Calculated properties

Within r2SCAN, the (10-11) surface plane of ScPtCd (space group P-62m) is found to have a surface energy γ of 1.16 J/m^2.
Within HSE06, BaLaCuTe3 (space group Pnma) is found to have a computed band gap E_g of 1.39 eV.